Task: estimate the DFT (r2SCAN) result for sodium palladium silicide (Na₂Pd₃Si₅) (Ibam).
Answer: density of Si p states at the Fermi level 0.188 per eV per atom of any kind